r²SCAN+rVV10 predicts that the Ti3NbC2N2 (11-20) surface (space group R3m, No. 160) (4.6-Å-thick slab) has a density of states within about 0.2 eV of the Fermi level of 0.438 states/eV per atom. HSE06 gives a (001)-oriented surface of Ca2RuSi2 (calcium ruthenium silicide) (space group C2/m, No. 12) (8.8-Å-thick slab) a density of states within about 0.2 eV of the Fermi level of 0.593 states/eV per atom.